First-principles data

Task: estimate the r2SCAN+rVV10 result for an O vacancy near the interface of GeO2 on Ge(001) (1.9 Å into the amorphous GeO2 from interface 1, total charge 0, reaction: Ge-Ge + H2O → Ge-OH + H-Ge) (remark: one path at one site in one model; may include a change elsewhere in the stack; the products have a lower arrangement; not checked against measurements).
Answer: ΔEFS vs. neutral site + H2O(g) 0.08 eV

Task: estimate the PBEsol on r2SCAN geometries result for Ta diffusion via vacancies in TiSi (space group Pnma) (Ti-site substitution plus Ti vacancy, b < c < a cell convention, element-rich limits at the elemental phases or spontaneous vacancy onset, ignoring other compounds) (remark: the same calculation in r2SCAN missed its lab check; diffusion in real samples may be far faster).
Answer: Q with thermal equilibrium vacancies (Ti-rich limit) 7.34 eV and Q with thermal equilibrium vacancies (Si-rich limit) 5.63 eV